Simulation summary

formula, symmetry, case, functional, γ_surf [J/m^2]
KLi2As(100) slab, Pmmn, 8.9 Å film, DFT (r2SCAN), 0.60
CoPt4, R-3m, "(10-11) surface, 4.7 Å film", PET-OMat-S (machine-learned potential), 1.74